Calculated properties

With DFT (r2SCAN), we obtain for the Ba/F-terminated diamond(100) interface a specific interface energy γi of -4.07 J/m^2.